Pd3Sb (space group Pmmn)
functional: r2SCAN
plasma frequency ωp: 5.25 eV
root-mean-square Fermi velocity: 5.73 ×10⁵ m/s
product of resistivity and mean free path: 11.6 ×10⁻¹⁶ Ω m²
smallest principal plasma frequency: 4.00 eV
max. plasma freq.: 6.28 eV
ρ0λ along the best axis: 8.37 ×10⁻¹⁶ Ω m²

SrIn5Ga (space group P4/mmm)
functional: r2SCAN
plasma frequency ωp: 5.92 eV
root-mean-square Fermi velocity: 10.7 ×10⁵ m/s
product of resistivity and mean free path: 16.0 ×10⁻¹⁶ Ω m²
smallest principal plasma frequency: 5.73 eV
max. plasma freq.: 6.01 eV
ρ0λ along the best axis: 15.6 ×10⁻¹⁶ Ω m²

LaRhPdSn2 (space group P21/m)
functional: r2SCAN
plasma frequency ωp: 4.28 eV
root-mean-square Fermi velocity: 5.32 ×10⁵ m/s
product of resistivity and mean free path: 14.9 ×10⁻¹⁶ Ω m²
smallest principal plasma frequency: 2.87 eV
max. plasma freq.: 4.91 eV
ρ0λ along the best axis: 11.4 ×10⁻¹⁶ Ω m²

PdSiTe4 (space group C2/m)
functional: r²SCAN+rVV10
plasma frequency ωp: 1.72 eV
root-mean-square Fermi velocity: 4.30 ×10⁵ m/s
product of resistivity and mean free path: 78.3 ×10⁻¹⁶ Ω m²
smallest principal plasma frequency: 1.63 eV
max. plasma freq.: 1.85 eV
ρ0λ along the best axis: 70.2 ×10⁻¹⁶ Ω m²

NaCrPu2N4 (space group Cmcm)
functional: r2SCAN
plasma frequency ωp: 0.88 eV
root-mean-square Fermi velocity: 1.14 ×10⁵ m/s
product of resistivity and mean free path: 87.3 ×10⁻¹⁶ Ω m²
smallest principal plasma frequency: 0.72 eV
max. plasma freq.: 1.09 eV
ρ0λ along the best axis: 59.4 ×10⁻¹⁶ Ω m²

Ca3Mg4In4 (space group Immm)
functional: r2SCAN
plasma frequency ωp: 3.77 eV
root-mean-square Fermi velocity: 5.38 ×10⁵ m/s
product of resistivity and mean free path: 19.9 ×10⁻¹⁶ Ω m²
smallest principal plasma frequency: 3.25 eV
max. plasma freq.: 4.55 eV
ρ0λ along the best axis: 13.8 ×10⁻¹⁶ Ω m²

Sm5Tl3 (space group I4/mcm)
functional: r2SCAN
plasma frequency ωp: 1.95 eV
root-mean-square Fermi velocity: 2.85 ×10⁵ m/s
product of resistivity and mean free path: 42.6 ×10⁻¹⁶ Ω m²
smallest principal plasma frequency: 1.30 eV
max. plasma freq.: 2.83 eV
ρ0λ along the best axis: 23.3 ×10⁻¹⁶ Ω m²

TlCuSbTe3 (space group P21/m)
functional: r²SCAN+rVV10
plasma frequency ωp: 2.07 eV
root-mean-square Fermi velocity: 3.66 ×10⁵ m/s
product of resistivity and mean free path: 44.2 ×10⁻¹⁶ Ω m²
smallest principal plasma frequency: 1.27 eV
max. plasma freq.: 2.63 eV
ρ0λ along the best axis: 28.1 ×10⁻¹⁶ Ω m²

SrCu3In3 (space group Pmmn)
functional: r2SCAN
plasma frequency ωp: 4.49 eV
root-mean-square Fermi velocity: 7.19 ×10⁵ m/s
product of resistivity and mean free path: 18.6 ×10⁻¹⁶ Ω m²
smallest principal plasma frequency: 3.66 eV
max. plasma freq.: 5.34 eV
ρ0λ along the best axis: 13.1 ×10⁻¹⁶ Ω m²

BaPd2Zn2 (space group Fddd)
functional: r2SCAN
plasma frequency ωp: 3.41 eV
root-mean-square Fermi velocity: 4.97 ×10⁵ m/s
product of resistivity and mean free path: 23.1 ×10⁻¹⁶ Ω m²
smallest principal plasma frequency: 2.63 eV
max. plasma freq.: 4.52 eV
ρ0λ along the best axis: 14.2 ×10⁻¹⁶ Ω m²

Zn3Ga (space group Pm-3m)
functional: r2SCAN
plasma frequency ωp: 11.48 eV
root-mean-square Fermi velocity: 16.5 ×10⁵ m/s
product of resistivity and mean free path: 6.28 ×10⁻¹⁶ Ω m²

LaPt2Ga (space group Pnma)
functional: r2SCAN
plasma frequency ωp: 3.32 eV
root-mean-square Fermi velocity: 4.18 ×10⁵ m/s
product of resistivity and mean free path: 19.7 ×10⁻¹⁶ Ω m²
smallest principal plasma frequency: 3.00 eV
max. plasma freq.: 3.81 eV
ρ0λ along the best axis: 15.3 ×10⁻¹⁶ Ω m²

Mo2Pt (space group C2/m)
functional: r2SCAN
plasma frequency ωp: 4.54 eV
root-mean-square Fermi velocity: 4.43 ×10⁵ m/s
product of resistivity and mean free path: 11.7 ×10⁻¹⁶ Ω m²
smallest principal plasma frequency: 3.64 eV
max. plasma freq.: 5.73 eV
ρ0λ along the best axis: 8.10 ×10⁻¹⁶ Ω m²

Y4CuGa12 (space group Im-3m)
functional: r2SCAN
plasma frequency ωp: 4.28 eV
root-mean-square Fermi velocity: 5.63 ×10⁵ m/s
product of resistivity and mean free path: 16.9 ×10⁻¹⁶ Ω m²

Sc3Pd12Ga (space group P4/mmm)
functional: r2SCAN
plasma frequency ωp: 3.70 eV
root-mean-square Fermi velocity: 3.44 ×10⁵ m/s
product of resistivity and mean free path: 14.5 ×10⁻¹⁶ Ω m²
smallest principal plasma frequency: 2.94 eV
max. plasma freq.: 4.03 eV
ρ0λ along the best axis: 12.7 ×10⁻¹⁶ Ω m²

Ba2Rh2Sn2N (space group C2/m)
functional: r2SCAN
plasma frequency ωp: 3.78 eV
root-mean-square Fermi velocity: 4.99 ×10⁵ m/s
product of resistivity and mean free path: 18.5 ×10⁻¹⁶ Ω m²
smallest principal plasma frequency: 2.25 eV
max. plasma freq.: 4.38 eV
ρ0λ along the best axis: 14.1 ×10⁻¹⁶ Ω m²

K3Pu2HfSe6 (space group C2/m)
functional: r²SCAN+rVV10
plasma frequency ωp: 0.62 eV
root-mean-square Fermi velocity: 0.86 ×10⁵ m/s
product of resistivity and mean free path: 131 ×10⁻¹⁶ Ω m²
smallest principal plasma frequency: 0.28 eV
max. plasma freq.: 0.86 eV
ρ0λ along the best axis: 66.5 ×10⁻¹⁶ Ω m²

Hf2ZnGa3 (space group Cmmm)
functional: r2SCAN
plasma frequency ωp: 5.08 eV
root-mean-square Fermi velocity: 6.96 ×10⁵ m/s
product of resistivity and mean free path: 13.6 ×10⁻¹⁶ Ω m²
smallest principal plasma frequency: 4.34 eV
max. plasma freq.: 5.86 eV
ρ0λ along the best axis: 10.1 ×10⁻¹⁶ Ω m²

PtBiAs (space group P213)
functional: r2SCAN
plasma frequency ωp: 2.10 eV
root-mean-square Fermi velocity: 5.79 ×10⁵ m/s
product of resistivity and mean free path: 69.7 ×10⁻¹⁶ Ω m²

Ca2IrGa6 (space group C2/m)
functional: r2SCAN
plasma frequency ωp: 3.58 eV
root-mean-square Fermi velocity: 5.99 ×10⁵ m/s
product of resistivity and mean free path: 24.6 ×10⁻¹⁶ Ω m²
smallest principal plasma frequency: 3.27 eV
max. plasma freq.: 3.80 eV
ρ0λ along the best axis: 23.1 ×10⁻¹⁶ Ω m²

Mg2Rh5ZnB2 (space group P4/mbm)
functional: r2SCAN
plasma frequency ωp: 4.76 eV
root-mean-square Fermi velocity: 6.07 ×10⁵ m/s
product of resistivity and mean free path: 13.6 ×10⁻¹⁶ Ω m²
smallest principal plasma frequency: 3.33 eV
max. plasma freq.: 6.76 eV
ρ0λ along the best axis: 6.97 ×10⁻¹⁶ Ω m²

Mg5ZnIn6 (space group Immm)
functional: r2SCAN
plasma frequency ωp: 8.26 eV
root-mean-square Fermi velocity: 12.7 ×10⁵ m/s
product of resistivity and mean free path: 9.59 ×10⁻¹⁶ Ω m²
smallest principal plasma frequency: 7.65 eV
max. plasma freq.: 8.58 eV
ρ0λ along the best axis: 8.97 ×10⁻¹⁶ Ω m²

V4CoAuC2 (space group P-6m2)
functional: r2SCAN
plasma frequency ωp: 2.60 eV
root-mean-square Fermi velocity: 2.04 ×10⁵ m/s
product of resistivity and mean free path: 17.3 ×10⁻¹⁶ Ω m²
smallest principal plasma frequency: 2.59 eV
max. plasma freq.: 2.61 eV
ρ0λ along the best axis: 15.9 ×10⁻¹⁶ Ω m²

Mg2PtSi2 (space group C2/m)
functional: r2SCAN
plasma frequency ωp: 4.48 eV
root-mean-square Fermi velocity: 7.37 ×10⁵ m/s
product of resistivity and mean free path: 19.2 ×10⁻¹⁶ Ω m²
smallest principal plasma frequency: 3.23 eV
max. plasma freq.: 5.64 eV
ρ0λ along the best axis: 13.0 ×10⁻¹⁶ Ω m²